Computed values

Compound  Space group  System  Functional  Remark  Result
wurtzite zinc oxide  -  Ag$_{\mathrm{Zn}}$–Li$_{\mathrm{Zn}}$ pair, in its lowest form at each charge  HSE06 hybrid DFT  the pair may not be bound; not checked against measurements  defect level E(-1/-2) − E$_{v}$, hydrostatic strain with ΔV/V₀ = -1.5% 1.785 eV; defect level E(-1/-2) − E$_{v}$, hydrostatic strain with ΔV/V₀ = +1.5% 1.747 eV; Fermi level above E$_{V}$ at which the stable charge state changes between -1 and -2, with -2% biaxial strain in the (001) plane 1.805 eV; ε(-1/-2) − E$_{VBM}$ for the lowest-energy orientation under [100] uniaxial stress at -1% strain 1.755 eV; ε(-1/-2) − E$_{VBM}$ for the lowest-energy orientation under [100] uniaxial stress at +1% strain 1.745 eV
amorphous ternary oxide containing indium and zinc in a mole ratio of 1 to 2  -  Zn atom (with a share of the trapped electrons; neighbours O at 1.97, 2.03 and 2.06 Å; nearest metal In at 2.64 Å; 1.96 Å from the defect) at an O vacancy with one H 4.2 Å away (charge -1; as H on metal; the missing O was bonded to 2 In and 2 Zn; the metals nearest to the vacant site are In at 1.6 Å, Zn at 2.0 Å, Zn at 2.5 Å, In at 3.1 Å and Zn at 3.3 Å)  r2SCAN meta-GGA  such values missed their lab check; a learned potential made the glass; it may ionize in a larger cell; metals trap two of the electrons, and in HSE06 such forms are almost never as stable as charge +1  ⁶⁷Zn C_Q -13.7 MHz; electric field gradient asymmetry parameter 0.67
titanium silicon carbide  P6$_{3}$/mmc  Sb interstitial migration  optB86b-vdW on r²SCAN geometries  not checked against measurements; a lower path may be missing  migration barrier within the (001) plane 1.61 eV; transition-state solution energy of Sb, highest saddle, vs. elemental bulk Sb 3.19 eV
Al$_{7}$BN$_{8}$  Cm  Ru$_{\mathrm{i}}$ defect, an ordered alloy  r²SCAN with HSE06 band edges  a lower state may be missing  zero-phonon energy for electron capture at a centre of charge +2 2.92 eV; d$_{FC}$ (electron capture, initial charge state +2) 2.22 eV; mean phonon energy E$_{ph}$ for capture of an electron by the +2 charge state 36 meV; classical energy barrier to non-radiative electron capture by the defect in charge state +2 0.05 eV
reaction Ni(tmeda)Cl2* → NiCl2* + tmeda* on Ni/Si-terminated NiSi(111) precovered with 7.8 Ni per nm²  -  1.54 nm² cell, tmeda: tetramethylethylenediamine  r²SCAN+rVV10//rev-vdW-DF2  the same calculation in rev-vdW-DF2 missed its lab check on clean surfaces' barriers; an adsorbed state may be short-lived; it may split as it lands; the path may rise further; only an estimate, as no saddle converged; may be bound too weakly, as this method favours another spin  reaction barrier measured from the adsorbed reactant 0.34 eV
NbBr$_{5}$·HN(CH$_{3}$)$_{2}$ adduct preceding gas-phase protolysis to Nb(N(CH$_{3}$)$_{2}$)Br$_{4}$ and HBr  -  singlet  ωB97X-D3(BJ)  -  r_H–Br (bond formed during the reaction) 2.78 Å; hydrogen-bromine bond order from Mayer analysis for the bond that the reaction forms 0.00
the reaction Al(C2H5)2(Cp)* → Al(C2H5)2* + (Cp)* on Al-terminated NiAl(100)  -  -  harmonic transition-state theory on optB88-vdW//rev-vdW-DF2  the same calculation in rev-vdW-DF2 missed its lab check on barriers; an adsorbate's ring lies on the surface, and has nearly left its metal; no saddle was found on the path  lg(k$_{fwd}$/s⁻¹) at 200 °C 11.4; lg(k$_{fwd}$/s⁻¹) at 300 °C 12.0; lg(k$_{fwd}$/s⁻¹) at 400 °C 12.4
amorphous Al$_{2}$O$_{3}$ with 7.2 OH groups/nm²  -  O atom (bonded to C and Si; one of 2 alike) of intact adsorbed (3-aminopropyl)triethoxysilane, coverage 0.45 per nm²  HSE06 ΔSCF on r²SCAN+rVV10 geometries  its lab check passed, but had no case like this; one small patch, and a learned potential made the glass; the surface is metastable, as it has a lower form  BE(O 1s) relative to E$_{vac}$ of the surface prior to adsorption (single-line experimental calibration) 537.29 eV; ΔE$_{B}$(O 1s) relative to the substrate line 1.30 eV
N DB with three Ga back bonds near the Si$_{3}$N$_{4}$/GaN interfaces on the polar faces  -  1.1 Å into the GaN from interface 2, the N face, (000-1), of GaN against Si3N4  r2SCAN meta-GGA  one site in one model; the same calculation in HSE06 failed its lab check on Si and SiC  ε(0/-1) − E$_{VBM}$, GaN 0.90 eV
reaction HI* → H* + I* on Si-terminated PtSi(011) (axes b < a < c) precovered with 6.3 I per nm²  -  1.58 nm² cell  r²SCAN+rVV10//rev-vdW-DF2  not checked against measurements; the surface itself rearranges  reaction energy relative to isolated adsorbed species, without coadsorbate interactions 0.01 eV
wurtzite aluminum nitride  P6$_{3}$mc  B$_{\mathrm{Al}}$–O$_{\mathrm{N}}$ pair, charge 0, spin 1/2, about Cs symmetry, nucleus: Al with 4 N at 1.88 to 1.93 Å and 1 B at 2.46 Å, 2.46 Å from the atom with the most spin, mean of 2 alike  HSE06 hybrid DFT  -  ²⁷Al quadrupolar coupling constant -2.31 MHz; asymmetry parameter η 0.40; net spin within the atom's Voronoi cell 0.067 electrons; s contribution to the site's PAW-sphere spin magnetisation -0.001 electrons; spin-up minus spin-down p occupation in the atom's PAW sphere 0.009 electrons; N$_{d}$↑ − N$_{d}$↓ in the atom's PAW sphere 0.015 electrons
gallium nitride  P6$_{3}$mc  Ga-site Cu at a full basal ⟨a⟩ screw dislocation, Burgers vector 1/3⟨11-20⟩, line along ⟨11-20⟩, core structure: shuffle set, in the middle of a six-membered ring, one defect per 12.7 Å of line  HSE06 on r²SCAN geometries  the same calculation in r2SCAN missed its lab check in Si  binding energy to the dislocation in charge state -1 (positive = attractive) 1.20 eV; binding energy to the dislocation in charge state 0 (positive = attractive) 1.18 eV
4H-silicon carbide  -  Re$_{\mathrm{Si}}$ defect, 4H polytype, charge +2, spin 1/2, on the quasi-cubic site of Si, about C1 symmetry, nucleus: Si with 4 C at 1.87 to 1.92 Å, 3.17 Å from the atom with the most spin  HSE06 hybrid DFT  the isotropic part lacks core polarization  ²⁹Si A-tensor principal component of least magnitude -38.0 MHz; ²⁹Si hyperfine parameter A$_{2}$ (principal values ordered by magnitude) -38.1 MHz; largest-magnitude principal value of the ²⁹Si hyperfine tensor -53.3 MHz
bare WC(0001), ending in W  -  ordered monolayer of the thiol C8H18S (R-SH → RS* + ½ H2, R = octyl)  r²SCAN+rVV10 on rev-vdW-DF2 geometries  this kind of calculation missed its lab check  packing density with the lowest energy per molecule among 3.9, 4.55 and 5.47 3.90 molecules/nm²
Cl penetration into Ru(0001)  -  1.7 Cl atoms/nm², from its most stable site on the surface to that 2.15 to 4.3 Å deep  BEEF-vdW on rescaled rev-vdW-DF2 geometries  not checked against measurements; the saddle leads to a state with a displaced host atom  E$_{a}$ (overall, without ZPE) 8.90 eV
amorphous In-Ga oxide (In:Ga = 1:1)  -  O atom (bonded to 2 In and 1 Ga; 3.41 Å from the defect) at an O vacancy holding two H (charge 0; as two H on metals; the missing O was bonded to 3 In and 1 Ga; nearest metals In at 1.9 Å, In at 2.1 Å, Ga at 2.4 Å, In at 2.5 Å and In at 3.9 Å)  LAK on r²SCAN geometries  such values missed their lab check; a learned potential made the glass  ¹⁷O NMR quadrupolar coupling parameter C_Q 3.15 MHz
SiH$_{3}$Cl adsorbate on a tetragonal MoSi$_{2}$(112) slab with Si termination and a pre-existing I adlayer of 5.6 atoms nm⁻²  -  1.24 nm² cell  r²SCAN+rVV10//rev-vdW-DF2  the same calculation in rev-vdW-DF2 missed its lab check on clean surfaces; the surface itself rearranges  adsorption energy ΔE$_{ads}$ (exothermic negative) -0.22 eV; adsorption energy penalty vs. the clean surface (positive = weaker binding) 0.13 eV
near-interface V_C at Al$_{2}$O$_{3}$/4H-SiC(0001)  -  5.9 Å into the 4H-SiC from interface 2, the C face, (000-1), of 4H-SiC against Al2O3, at a site bonded to 4 Si  HSE06 hybrid DFT  one site in one model; this method missed its lab check  vertical charge transition level (charge +1 to 0) above the valence-band maximum of 4H-SiC 2.34 eV; ionic relaxation energy in charge state 0 after a vertical transition from charge state +1 0.67 eV; vertical charge transition level (charge 0 to +1) above the valence-band maximum of 4H-SiC 0.95 eV; ionic relaxation energy in charge state +1 after a vertical transition from charge state 0 0.72 eV; mass-weighted atomic displacement on charge capture or emission, ΔQ (+1/0) 2.1 amu^½ Å
pristine GaSb(110) surface  -  etch step *Ga + *SbH2 + HF(g) → *Ga-F + SbH3(g) (HF turning SbH2 into SbH3; once the site has reacted with 2 HF), 1.58 nm² cell  ωB97M-V//r²SCAN+rVV10  not checked against measurements; a better way to the gas may need less; the reference surface relaxed to a lower form  desorption energy of the volatile product 0.88 eV
HCOOH precursor or reactant on an unpassivated monoclinic HfO$_{2}$(001) surface  -  coverage 0.95 per nm², intact  HSE06-D3//r²SCAN+rVV10  the surface is metastable, as it has a lower form; at best metastable, as a reacted form is lower in r2SCAN+rVV10; a bond of the surface opens  adsorbate binding energy E$_{b}$ (more negative = stronger binding) -2.88 eV
surface reaction cyclo[C(CH$_{3}$)N(CH$_{3}$)SiHN(CH$_{3}$)](ads) → SiHN(C(CH$_{3}$)(NCH$_{3}$))(CH$_{3}$)(ads) on Ni(111)  -  -  optB88-vdW//rev-vdW-DF2  the same calculation in rev-vdW-DF2 missed its lab check; a lower path, on which other bonds change too, may exist  reaction barrier measured from the adsorbed reactant 0.26 eV
3C-SiC (F-43m) containing 3.0×10²¹ cm⁻³ of substitutional O_Si (6.25% of the Si sublattice)  -  periodic array of neutral dopants, at the undoped r2SCAN lattice, site symmetry mm2, no spin-orbit coupling  TASK on r²SCAN geometries  not checked against measurements; one dopant per cell can't show mixed charge states  free-carrier-to-dopant ratio n$_{free}$/N$_{dop}$ (carriers in host bands) 0.00
SnCl$_{2}$ + SiH(CH$_{3}$)$_{3}$ → SnHCl + SiCl(CH$_{3}$)$_{3}$ (gas-phase ligand exchange)  -  -  transition-state theory with Eckart tunneling on PW6B95-D3(BJ)//ωB97X-D3(BJ)  not checked against measurements  common logarithm of the high-pressure limiting rate coefficient in cm³ molecule⁻¹ s⁻¹ at 100 °C -23.3; common logarithm of the high-pressure limiting rate coefficient in cm³ molecule⁻¹ s⁻¹ at 200 °C -21.6; common logarithm of the high-pressure limiting rate coefficient in cm³ molecule⁻¹ s⁻¹ at 300 °C -20.4; common logarithm of the high-pressure limiting rate coefficient in cm³ molecule⁻¹ s⁻¹ at 400 °C -19.5
H/Si(110) (1 ML, on-top sites)  -  ordered monolayer of the alkyne C12H5F17 (Si-H* + R-C≡CH → Si-CH=CHR*, R = 1H,1H,2H,2H-perfluorodecyl), 3.19 molecules per nm², 2 per cell  BEEF-vdW on rev-vdW-DF2 geometries  this kind of calculation missed its lab check; such changes were mostly too negative  ΔWF upon coating (vacuum-level offset, band bending not included) 0.30 eV
extra Cs atom in porous organosilicate glass (SiCOH) with two methyl groups to three Si  -  charge +1, Fermi level at mid-gap, mean over cells' lowest sites  HSE06 on r²SCAN geometries  not checked against measurements; the glass is a bond-switching model  E$_{sol}$ vs. isolated Cs atom -2.86 eV
GaInSe$_{2}$Te monolayer of the α-In$_{2}$Se$_{3}$ structure type, stacked Se-Ga-Te-In-Se upward from the bottom  -  the polar form is the one with its fourfold metal below, uniform polarization reversal at fixed lattice  r2SCAN meta-GGA  not checked against measurements; rough, as the gap is nearly or fully closed; the gap closes away from the polar form, so it's sensitive to the k-mesh  switching barrier from the polar form 299.43 meV per 5-atom cell; switching barrier back from the reversed form 3.01 meV per 5-atom cell
V_O with added H near the a-Al$_{2}$O$_{3}$/a-SiO$_{2}$ interface  -  2.6 Å into the amorphous Al2O3 from interface 1  TASK  one site in one model; the passivant doesn't stay bonded at the defect; includes a wider rearrangement of the stack; its depth differs with its charge; the same calculation in HSE06 missed its lab check  defect level (+3/+1) above E$_{V}$ of a-Al$_{2}$O$_{3}$ 1.63 eV
pentatitanium trisilicide  P6$_{3}$/mcm  Cr diffusion via vacancies, on Ti's site, paired with a vacancy of Ti, rich limits set by the pure elements or spontaneous vacancies, ignoring other compounds  optB86b-vdW on r²SCAN geometries  the same calculation in r2SCAN missed its lab check; diffusion in real samples may be far faster  Q with thermal equilibrium vacancies (Ti-rich limit) 5.81 eV; Q with thermal equilibrium vacancies (Si-rich limit) 4.57 eV
V_O + 2 H near the a-SiO$_{2}$/a-InGaZnO$_{4}$ interface  -  5.6 Å into the amorphous SiO2 from interface 1  HSE06 hybrid DFT  one site in one model; includes a wider rearrangement of the stack; an unsure charge correction; the passivant doesn't stay bonded at the defect; not checked against measurements  total binding energy with respect to 2 isolated H atoms (positive = stable), Fermi level at the a-InGaZnO$_{4}$ valence band edge 9.44 eV; energy released on binding 2 free H atoms, for E$_{F}$ at mid-gap of amorphous InGaZnO$_{4}$ 6.82 eV; total detachment energy of 2 H to free atoms, Fermi level at the conduction band edge of amorphous InGaZnO$_{4}$ 4.20 eV
ordered Hf$_{0.5}$Zr$_{0.5}$O$_{2}$  Pc  Ta$_{\mathrm{Hf}}$–O$_{\mathrm{i}}$ pair, an ordered alloy, in its lowest form at each charge  DD-r²SCAN  not checked against measurements  relaxation volume of the defect with charge -1, electron chemical potential at the VBM 1.9 Å^3; relaxation volume at charge -1, Fermi level at the bottom of the conduction band -0.3 Å^3; dΔE_f/dε for (001) in-plane biaxial strain (positive in tension), q = -1, ε$_{F}$ = 0 at the VBM 110 meV/%; dE_f/dε (uniaxial stress ∥ [100], tensile ε > 0, q = -1, E$_{F}$ = E$_{VBM}$) 54 meV/%
amorphous mixed oxide of indium, gallium and zinc in the atomic proportions 1:1:2  -  O atom (bonded to 2 In, 1 Ga and 1 Zn; 2.49 Å from the defect) at an O vacancy holding two H (charge 0; as two H on metals; the missing O was bonded to 1 In, 1 Ga and 2 Zn; nearest metals In at 2.1 Å, Zn at 2.1 Å, Zn at 2.1 Å, Ga at 2.5 Å and Zn at 3.4 Å)  LAK on r²SCAN geometries  such values missed their lab check; a learned potential made the glass; the sign means little, as η is near 1  ¹⁷O NMR quadrupolar coupling parameter C_Q 2.81 MHz
amorphous In-Ga-Zn oxide (In:Ga:Zn = 1:3:6)  -  O atom (bonded to 1 In, 1 Ga and 1 Zn; 3.18 Å from the defect) at an O vacancy holding one H (charge -1; as H on metal; the missing O was bonded to 1 Ga and 3 Zn; nearest metals Zn at 1.5 Å, Ga at 1.7 Å, Zn at 2.0 Å, Zn at 2.3 Å and Ga at 3.4 Å)  HSE06 on r²SCAN geometries  such values missed their lab check; a learned potential made the glass; metals trap two of the electrons, and in HSE06 such forms are almost never as stable as charge +1  ¹⁷O NMR quadrupolar coupling parameter C_Q 5.74 MHz